{"compound": "4H-SiC", "system": "Ru interstitial defect (Ru_i), 4H polytype, charge -1, spin 1/2, about C1 symmetry, nucleus: Ru with 4 C at 2.00 to 2.17 Å and 6 Si at 2.16 to 2.48 Å, part of the defect and with the most spin", "method": "r2SCAN on HSE06 geometries", "remark": "transition-metal guests' couplings missed their lab check; the orbital term is left out, and may be large", "one third of the trace of the ¹⁰¹Ru hyperfine tensor [MHz]": 43.8, "b(¹⁰¹Ru) [A∥ = a + 2b] [MHz]": -14.9}
{"compound": "α-cristobalite SiO2(101) with 4.9 OCH3 per nm²", "system": "C atom (in CH3AlCl; bonded to 3 H and Al) of reacted AlMe2Cl (split into CH3AlCl (on O) and C2H6 (with CH3 from the slab, with no bond to the surface)), coverage 0.61 per nm²", "method": "r2SCAN on r2SCAN+rVV10 geometries", "remark": "other products may be lower", "ground-state q_Bader(C) [e]": -0.61, "Bader charge on core-ionised C, counting the hole's positive charge [e]": -1.35, "Bader electrons gained by the adsorbate upon core-hole creation (overestimates the charge transfer)": 0.07}
{"compound": "gaseous GeMeBr", "system": "name: bromo(methyl)germanium", "method": "binary-encounter-Bethe (BEB) theory on Hartree-Fock orbitals with an ωB97M-V threshold", "remark": "this method missed its lab check", "maximum total electron-impact ionization cross section [Å²]": 10.8}
{"compound": "AbC BcA-stacked parallel CdCl2-on-SnSe2 heterobilayer", "system": "bottom-up stacking notation, uppercase anions, strained into a commensurate 1×1 cell", "method": "optB86b-vdW", "remark": "not checked against measurements", "VBM relative to the vacuum level above [eV]": -6.047, "conduction band edge Ec relative to the vacuum level on the upper side [eV]": -5.356}
{"compound": "interface between Si4O5N2 and Si(001)", "system": "Si dangling bond (backed by three Si, a centre of the Pb family) with Sb in place of the Si near the interface, at a depth of 0.9 Å in the Si from interface 1", "method": "DFT-r2SCAN", "remark": "one site in one model; shallow levels aren't counted", "charge state stable for all Fermi levels in the Si band gap [e]": 0.00}
{"compound": "crystalline CaF2", "space_group": "Fm-3m", "system": "etch reaction CaF2(s) + 2 CH3OH(g) → Ca(OCH3)2(g) + 2 HF(g)", "method": "ωB97M-V//r2SCAN+rVV10", "remark": "only r2SCAN+rVV10 has a lab check's verdict", "ΔE_overall per atom removed [eV]": 5.91}
{"compound": "gas-phase SiH3N(CH3)2···TiCl4 adduct formed prior to ligand exchange to SiH2ClN(CH3)2 and TiHCl3", "system": "spin singlet", "method": "PW6B95-D3(BJ)//ωB97X-D3(BJ)", "remark": "not checked against measurements", "H − H(separated reactants) at 298 K [kJ/mol]": -47.3}
{"compound": "sapphire (Al2O3)", "system": "H-Ga pair (H_i–Ga_Al), μ_tot(q = 0) = 1 μB, μ_tot(q = -1) = 0 μB", "method": "DD-r2SCAN", "remark": "one charge is never the lowest (negative U); such values missed their lab check", "relaxation energy in charge state 0, from the equilibrium geometry of charge state -1 [eV]": 2.35, "dimensionless Huang–Rhys coupling constant S for the defect relaxing in charge state 0 from its charge -1 geometry": 50, "effective mode energy in charge state 0, one-dimensional 0/-1 configuration coordinate [meV]": 42, "relaxation energy in charge state -1, from the equilibrium geometry of charge state 0 [eV]": 2.48, "dimensionless Huang–Rhys coupling constant S for the defect relaxing in charge state -1 from its charge 0 geometry": 49, "effective mode energy in charge state -1, one-dimensional 0/-1 configuration coordinate [meV]": 46}
{"compound": "amorphous In-Ga oxide (In:Ga = 1:2)", "system": "hydroxyl's O at interstitial H (charge -1; with two electrons trapped on metals)", "method": "LAK ΔSCF on r2SCAN geometries", "remark": "a learned potential made the glass; without the cell's charged background, about 0.2 eV higher per unit of positive charge; some sites may ionize in a larger cell; some sites aren't minima in HSE06; most sites include a lasting rearrangement of the glass; most sites are probably less stable than at charge +1", "average O 1s chemical shift from the mean oxygen binding energy in the defect-free film (33 sites) [eV]": 0.99, "Eb(O 1s, lowest of 33 sites) − Eb(O 1s, defect-free film mean) [eV]": 0.30, "O 1s core-level binding energy shift relative to the O average in the defect-free film (maximum over 33 sites) [eV]": 2.26, "average O 1s binding energy shift of the 6 O atoms coordinated by 2 Ga, with respect to the O average in the defect-free film [eV]": 1.11, "average O 1s binding energy shift of the 4 O atoms coordinated by 2 In, with respect to the O average in the defect-free film [eV]": 0.45, "relative O 1s binding energy (O mean in the defect-free film set to zero), mean across the 4 sites with 2 In + 1 Ga coordination [eV]": 1.10}
{"compound": "bare cubic TaN(100), distorted", "system": "C atom (bonded to 2 C and 2 Co) of intact adsorbed dicobalt hexacarbonyl tert-butylacetylene, coverage 0.65 per nm²", "method": "r2SCAN on r2SCAN+rVV10 geometries", "remark": "the thin slab distorts; the surface is metastable, as it has a lower form; a lower magnetic state wasn't used; partly dissociated, with a bond stretched by over 18%", "ground-state q_Bader(C) [e]": -0.27, "Bader charge on core-ionised C, counting the hole's positive charge [e]": -1.21, "Bader electrons gained by the adsorbate upon core-hole creation (overestimates the charge transfer)": 0.81}
{"compound": "gaseous nHexNH2", "system": "name: hexylamine", "method": "binary-encounter-Bethe (BEB) theory on G0W0 levels//ωB97X-D3(BJ)", "remark": "this method missed its lab check", "maximum total electron-impact ionization cross section [Å²]": 20.4}
{"compound": "pristine RuAl(110)", "system": "ordered monolayer of the sulfonic acid C6H6O3S (R-SO3H → RSO3* + ½ H2, R = phenyl), 2-molecule cell, 3.19 molecules/nm²", "method": "r2SCAN+rVV10 on rev-vdW-DF2 geometries", "remark": "not checked against measurements; r2SCAN+rVV10's magnetism here may be an artefact", "work function of the bare surface [eV]": 4.82}
{"compound": "thermal atomic layer deposition of iridium on the Ir(111) surface with Ir(Me-amd)(CO)2 followed by O3 and then H2", "system": "doses: 10 Pa for 2 s then 100 Pa for 10 s then 100 Pa for 10 s, with 5 s purges, Me-amd: N,N'-dimethylacetamidinate", "method": "a mean-field microkinetic model on optB88-vdW//rev-vdW-DF2 (worse than guessing on published processes)", "remark": "this model missed its lab check; the model has no sink for the precursor's carbon, so any that stays limits growth; the window has gaps", "ALD window lower temperature limit, 50–400 °C scan [°C]": 100}
{"compound": "zero-bias MIM junction of FE Hf0.5Zr0.5O2(001) (Pca2_1) with Mo(110) on both sides", "system": "8 cation monolayers, chemically ordered alloy, epitaxially strained bcc Mo, ideal abrupt monodomain, nonpolar reference cubic fluorite, Al substituted for the electrode metal in the plane next to the film at the top interface, P pointing into the top interface", "method": "RPBE on r2SCAN+rVV10 geometries", "remark": "not checked against measurements", "shift in the top-interface electron SBH from the unmodified interface's [eV]": -0.87}
{"compound": "a-In–Ga–Zn–O with cation ratio In:Ga:Zn = 1:3:2", "system": "Zn atom (bonded to 4 O at 1.88 to 2.04 Å), undefected host, quenched structure no. 8", "method": "HSE06 on r2SCAN geometries", "remark": "such values missed their lab check; a learned potential made the glass", "⁶⁷Zn quadrupolar coupling constant C_Q [MHz]": -25.7}
{"compound": "non-crystalline In-Zn oxide of metal composition In:Zn = 1:5", "system": "Zn atom (bonded to 4 O; 3.57 Å from the defect) at interstitial H (charge -1; as H on metal; nearest metals Zn at 1.7 Å, In at 1.9 Å, Zn at 2.7 Å, Zn at 2.8 Å and Zn at 3.0 Å)", "method": "DFT-r2SCAN", "remark": "such values missed their lab check; a learned potential made the glass; usually not the lowest form at this charge; includes a lasting rearrangement of the glass", "⁶⁷Zn quadrupolar coupling constant C_Q [MHz]": 31.0, "electric-field-gradient (EFG) asymmetry η": 0.67}
{"compound": "InGaZnO4 (R3m) containing 1.4×10²¹ cm⁻³ of Y_Zn defects (11.1% of Zn sites)", "system": "non-SOC calculation, crystal with distinct Ga and Zn layers, ordered array of charge-neutral dopants, undoped lattice constants from r2SCAN", "method": "LAK on r2SCAN geometries", "remark": "not checked against measurements", "EF − E_CBM [eV]": 1.282}
{"compound": "thermal ALD of molybdenum films on Mo(110) from Mo(CH2CHCH2)4, with HCOOH as the second reactant", "system": "doses: 10 Pa for 2 s then 100 Pa for 10 s, with 5 s purges", "method": "a mean-field microkinetic model on rev-vdW-DF2 (worse than guessing on published processes)", "remark": "this model missed its lab check; the precursor already loosens a ligand as it lands; the model has no sink for the precursor's carbon, so any that stays limits growth; saturation is unsure, as dense layers rebuild the surface; no growth of Mo, with solid MoO2 favoured; that may be false, as this functional puts deposition too far uphill", "net Mo growth per cycle at 200 °C [atoms/nm²]": 0.0081}
{"compound": "rhombohedral YOF", "space_group": "R-3m", "system": "Pd-on-Y substitution (Pd_Y)", "method": "r2SCAN with HSE06 band edges", "no-phonon line energy for hole trapping by the defect in charge state -2 [eV]": 4.13, "reorganisation energy λ for hole capture by a centre of charge -2 [eV]": 1.48, "average phonon energy for hole capture in charge state -2 [meV]": 54, "HR factor S, lower limit (h⁺ capture, charge state -2)": 27.4, "classical barrier ΔEb for non-radiative hole capture in the -2 charge state [eV]": 1.19, "emission linewidth at room temperature for hole capture by the -2 charge state [eV]": 0.75}
{"compound": "TS of the protolysis PtF6(g) + H2O2(g) → Pt(OOH)F5(g) + HF(g)", "system": "triplet channel", "method": "ωB97X-D3(BJ)", "bond-forming H···F distance [Å]": 0.95, "BO_Mayer(H–F) of the forming bond": 0.89}
{"compound": "gaseous IrOF4", "system": "name: tetrafluorooxoiridium", "method": "binary-encounter-Bethe (BEB) theory on G0W0 levels//ωB97X-D3(BJ)", "remark": "not checked against measurements", "maximum total electron-impact ionization cross section [Å²]": 10.8, "E(σ_max) for electron-impact ionization [eV]": 112}
{"compound": "adsorbate-free Si(111) (2×2) surface with adatoms and rest atoms", "system": "Hf atom (bonded to 4 Cl, and to Si of the surface) of intact adsorbed HfCl4, coverage = 0.65/nm2", "method": "HSE06 ΔSCF on r2SCAN+rVV10 geometries", "remark": "not checked against measurements; the real surface's full reconstruction is left out; partly dissociated, with a bond stretched by over 18%; at best metastable, as a reacted form is lower; less sure, as electrons probably drifted into a level that the hole pulls down; less sure for a transition metal in a compound", "ΔEB(Hf 4f7/2) relative to Hf bound to 4 Cl in HfCl4(g) [eV]": -2.55}
{"compound": "amorphous In-Ga oxide (In:Ga = 1:1)", "system": "O atom (of a hydroxyl; neighbours Ga at 1.99 Å (which has 5 O), In at 2.29 Å (6 O); H at 0.971 Å; 0.97 Å from the defect) at interstitial H (charge -1; as a hydroxyl; nearest metals Ga at 2.4 Å, In at 2.5 Å, In at 2.6 Å, Ga at 3.1 Å and In at 3.2 Å)", "method": "LAK on r2SCAN geometries", "remark": "such values missed their lab check; a learned potential made the glass; metals trap two of the electrons, and in HSE06 such forms are almost never as stable as charge +1; includes a lasting rearrangement of the glass", "oxygen-17 quadrupolar coupling C_Q [MHz]": -5.99, "electric-field-gradient (EFG) asymmetry η": 0.42}
{"compound": "CoSi2", "space_group": "Fm-3m", "system": "Zn-on-Si substitution (Zn_Si)", "method": "DFT-r2SCAN", "net Bader charge of zinc [e]": 0.36, "atomic magnetic moment of zinc [Bohr magnetons]": 0, "relaxation volume [Å^3]": 3.2, "nearest Zn–Co separation [Å]": 2.37, "nearest Zn–Si separation [Å]": 2.67}
{"compound": "non-crystalline In-Ga oxide of metal composition In:Ga = 3:1", "system": "In atom (neighbours O at 2.07, 2.11, 2.22 and 2.32 Å; H at 1.97 Å; nearest metal In at 3.33 Å; 1.97 Å from the defect) at an O vacancy holding one H (charge -1; as H on metal; the missing O was bonded to 4 In; nearest metals In at 2.0 Å, In at 2.3 Å, In at 2.3 Å, In at 2.3 Å and In at 3.6 Å)", "method": "LAK on r2SCAN geometries", "remark": "such values missed their lab check, which had only other elements; a learned potential made the glass; it may ionize in a larger cell; metals trap two of the electrons, and in HSE06 such forms are almost never as stable as charge +1", "¹¹⁵In NMR quadrupolar coupling parameter C_Q [MHz]": 233, "electric-field-gradient (EFG) asymmetry η": 0.82}
{"compound": "Al(CH3)2 adsorbed on Al-terminated θ-CuAl2(001) precovered with 2.2 Me-amd per nm²", "system": "1.83 nm² cell, Me-amd: N,N'-dimethylacetamidinate", "method": "optB88-vdW//rev-vdW-DF2", "remark": "the same calculation in rev-vdW-DF2 missed its lab check on clean surfaces; the layer has a lower arrangement that the search missed; the clean surface's cell may differ in width", "adsorption energy penalty vs. the clean surface (positive = weaker binding) [eV]": -0.46}
{"compound": "a-InGaZnO4 (low density, 5.53 g/cc)", "system": "O atom (bonded to 1 In and 2 Ga; 3.70 Å from the defect) at interstitial H (charge +1; as a hydroxyl; nearest metals In at 2.7 Å, In at 2.8 Å, In at 3.0 Å, Ga at 3.2 Å and Ga at 3.3 Å)", "method": "DFT-r2SCAN", "remark": "not checked against measurements; a learned potential made the glass; includes a lasting rearrangement of the glass; without the cell's charged background, about 0.2 eV higher per unit of positive charge; with the core hole its sign may differ", "initial-state oxygen 1s core-electron binding energy minus its mean value in the film without defects [eV]": 0.40, "initial-state O 1s core-level binding energy shift relative to the same atom in the defect-free structure [eV]": -0.08}
{"compound": "bare (111)-oriented platinum surface", "system": "adsorbed product of the step GaMe3 → GaMe2* + Me*, coverage = 0.94/nm2", "method": "r2SCAN on r2SCAN+rVV10 geometries", "remark": "the program warned about the relaxation's electronic state; the product may have lower forms", "work function Φ of the adsorbate/substrate system [eV]": 5.17}
{"compound": "TiAl3", "space_group": "I4/mmm", "system": "Be diffusion via vacancies, occupying the Al lattice site, associated with a missing Al atom", "method": "optB86b-vdW on r2SCAN geometries", "remark": "not checked against measurements; the host rearranges differently round the pair and the lone vacancy; in the lowest pair an atom of Ti has filled the Al vacancy and left its own site empty", "impurity–vacancy binding energy (positive if attractive) [eV]": 0.16}
{"compound": "F-terminated monoclinic HfO2(001) (7.6 bridging F/nm²)", "system": "C atom (bonded to 3 H and C; one of 2 alike) of intact adsorbed acetylacetone (enol), coverage = 0.95/nm2", "method": "HSE06 ΔSCF on r2SCAN+rVV10 geometries", "remark": "its lab check passed, but had no case like this; one of several forms of this termination; the surface is metastable, as it has a lower form", "EB(C 1s) (adsorbate-free surface E_vac = 0, calibrated to one experimental line) [eV]": 291.26}
{"compound": "cubic Y2O3", "space_group": "Ia-3", "system": "Ge on Y's site next to interstitial H, in its lowest form at each charge", "method": "DFT-r2SCAN", "remark": "the pair may not be bound; not checked against measurements", "P_min (q = -2, EF at VBM), lowest principal value of the elastic dipole tensor Pij (P > 0 for expansion) [eV]": 5.5, "elastic dipole tensor, middle principal component, q = -2, EF at VBM, positive if the defect expands the lattice [eV]": 10.9, "P_max(q = -2, EF = E_VBM), largest eigenvalue of the elastic dipole tensor (positive = expansion) [eV]": 13.2}
{"compound": "β-Si3N4", "space_group": "P6_3/m", "system": "Pt-on-Si substitution (Pt_Si), charge -2, atom: Pt with 4 N at 1.92 to 2.34 Å and 1 Si at 2.42 Å, part of the defect", "method": "DFT-r2SCAN", "remark": "the ground state's spin is unsure", "Pt Bader charge q (ground state) [e]": 0.43}